Computed values

| compound | system | functional | remark | result |
|---|---|---|---|---|
| α-cristobalite SiO2(101) with 4.9 single silanols per nm² | band of the C-H stretch of CH bonded to two C and Ru (5 modes per cell) at the reacting site after the step O-H* + RuCpEt(CO)2 → O-Ru(C5H5)(CO)2* + C2H6, 1.6 nm² cell | PBEsol | such values missed their lab check in r2SCAN+rVV10; the product may have lower forms | intensity-weighted ⟨ν̃_harm⟩ 3158 cm-1 |
| otherwise H-saturated Si(111) surface | band of the antisymmetric B-H stretch of BH2 bonded to Si (one mode per cell) at the reacting site after the step BH3(g) → BH2* + H* (at two neighbouring top atoms (bare Si and bare Si)), 1.2 nm² per periodic cell | r²SCAN+rVV10 | the product may have lower forms | vibrational frequency in the harmonic approximation 2647 cm-1; Morse estimate of the anharmonic vibrational wave number 2547 cm-1; vibrational wavenumber in the harmonic approximation with hydrogen exchanged for deuterium 1979 cm-1 |
| β-Si3N4(0001) functionalized with NH2 at 6.0/nm² and NH at 6.0/nm² | band of the antisymmetric N-C stretch of CH3 bonded to N (2 modes per cell) at the reacting site after the step N-H* + Hf(NMe2)4 → N-Hf(NMe2)3* + HNMe2, 1.5 nm² per periodic cell | PBEsol | such values missed their lab check in r2SCAN+rVV10; the product may have lower forms | intensity-weighted ⟨ν̃_harm⟩ 1171 cm-1 |
| hydroxylated monoclinic HfO2(-111), with 2.3 terminal OH and 2.3 bridging OH per nm² | band of the C-C stretch of CH bonded to two C and Hf (the lower in wavenumber of 2 such; 2 modes per cell) at the reacting site after the step O-H* + HfCp2Cl2 → O-Hf(C5H5)2Cl* + HCl, 1.3 nm² cell | rev-vdW-DF2 | such values missed their lab check in r2SCAN+rVV10; the product may have lower forms | intensity-weighted ⟨ν̃_harm⟩ 1126 cm-1 |